Crystal; System; Method; Remark; Electronic energy of reaction [eV]; ΔG_rxn (200 °C, each gas at 1 bar) [eV]; ΔG_rxn (300 °C, each gas at 1 bar) [eV]; ΔG_rxn (400 °C, each gas at 1 bar) [eV]
reaction Rh(C2H4)2(acac)(g) + 47/2 H2O2(g) → Rh(s) + 9 CO2(g) + 31 H2O(g); acac: acetylacetonate; rev-vdW-DF2; this method missed its lab check, putting depositions too far uphill; -73.09; -83.58; -85.66; -87.67